rutile titanium dioxide, cobalt atom occupying a titanium lattice site (CoTi), net spin moment: 2 μB for charge +1, 1 μB for charge 0 by HSE06 hybrid DFT (remark: one charge is never the lowest (negative U); the same atoms are lower as another defect; depends on the cell's size; the host also self-traps holes; such energies were too low in their lab check) -> vertical photoionisation energy for hole release from charge state +1 1.65 eV
monoclinic zirconium dioxide, gold atom occupying a zirconium lattice site (AuZr), total spin moment of 1 μB in the +2 charge state and 0 μB in the +1 charge state, with a metastable structure in the +1 charge state by DD-r2SCAN (remark: the host also self-traps holes; such values missed their lab check) -> vertical photoionisation energy for hole release from charge state +2 2.02 eV
baddeleyite-type hafnia, zirconium–lanthanum defect pair (ZrHf–LaHf), net spin moment: 1 μB for charge 0, 0 μB for charge -1 by r2SCAN meta-GGA (remark: the host also self-traps holes; such energies were too low in their lab check) -> vertical photoionisation energy for hole release from charge state 0 1.35 eV
monoclinic gallium(III) oxide, vacancy–nitrogen defect pair (VO–NO), 3-fold Ga-coordinated O site (mean distance 1.91 Å) and 4-fold Ga-coordinated O site (mean distance 2.01 Å), total magnetic moment 1 μB for q = 0 and 0 μB for q = -1, metastable configuration for q = -1 by r2SCAN meta-GGA (remark: one charge is never the lowest (negative U); such energies were too low in their lab check) -> vertical photoionization energy for electron emission from charge state -1 1.74 eV
wurtzite gallium nitride (P63mc), vacancy–phosphorus defect pair (VGa–PN), net spin moment: 1 μB for charge -2, 0 μB for charge -3 by r2SCAN meta-GGA (remark: the same atoms are lower as another defect; one charge would lose its carrier to a band; such energies were too low in their lab check) -> vertical photoionization energy for electron emission from charge state -3 0.34 eV, E_em for hole capture at q = -3 (vertical, if radiative) 2.03 eV
β-silicon nitride, oxygen–oxygen defect pair (O_i–O_i), total spin moment of 0 μB in the -2 charge state and 1 μB in the -3 charge state, with a metastable structure in the -2 charge state by r2SCAN meta-GGA (remark: a lower electronic state was found; one charge is never the lowest (negative U); the pair isn't bound at some charges; such energies were too low in their lab check) -> vertical photoionization energy for electron emission from charge state -3 4.20 eV, E_em for hole capture at q = -3 (vertical, if radiative) 0.79 eV
ZB indium phosphide, indium-on-phosphorus antisite (InP), net spin moment: 1 μB for charge -1, 0 μB for charge -2 by DD-r2SCAN (remark: such values missed their lab check) -> vertical photoionization energy for electron emission from charge state -2 0.39 eV, E_em for hole capture at q = -2 (vertical, if radiative) 1.09 eV
bixbyite In2O3 (Ia-3), interstitial H next to interstitial O, net spin 1 μB at charge +2 and 0 μB at charge +1, in a metastable form at charge +2 by DD-r2SCAN (remark: the pair isn't bound at some charges; the host also self-traps holes; such values missed their lab check) -> vertical photoionisation energy for hole release from charge state +2 2.35 eV